- SrMg2P2 [P-3m1], +0.8% uniaxial strain along [0001]: DFT-r2SCAN mean transverse normal strain -0.145 %
- Hf4PtPd [P4/mmm], +2.4% uniaxial strain along [001]: DFT-r2SCAN mean transverse normal strain -0.853 %
- Fe2Co3Ge [P-3m1, no. 164], uniaxially strained by -1% along [0001]: DFT-r2SCAN mean transverse normal strain 0.194 %
- BeZnGe2As4 [I-4, no. 82], uniaxially strained by -1% along [110]: DFT-HSE06 mean transverse normal strain 0.204 %
- In4P3As [P3m1], +0.8% uniaxial strain along [0001]: DFT-HSE06 mean transverse normal strain -0.170 %
- B2PSb [R3m, no. 160], uniaxially strained by +2% along [11-20]: DFT-r2SCAN mean transverse normal strain -0.273 %
- In2Ga2BAs5 [I-4m2, no. 119], uniaxially strained by +1.5% along [110]: DFT-r2SCAN mean transverse normal strain -0.454 %
- Al4PAs2Sb [R3m], +2% uniaxial strain along [0001]: DFT-r2SCAN mean transverse normal strain -0.382 %